Simulation summary

With PBEsol on HSE06 geometries, we obtain for a defect pair of a Zr-for-Hf substitution and an O self-interstitial (Zr_Hf–O_i) in o-HfO2 [Pca21] (charge +1, spin 1/2, about C1 symmetry, nucleus: O with 2 Hf at 2.06 to 2.10 Å and 1 Zr at 2.18 Å, 3.4 Å from the atom with the most spin) (remark: this charge is never the stable one; the electron may be partly the host's own) a ¹⁷O isotropic hyperfine coupling constant of -3.76 MHz, a ¹⁷O dipolar hyperfine coupling T (A∥ = a_iso + 2T) of -5.37 MHz, an electric quadrupole interaction constant eQV_zz/h of O-17 of 1.60 MHz and a Voronoi spin population of the atom of 0.033 electrons.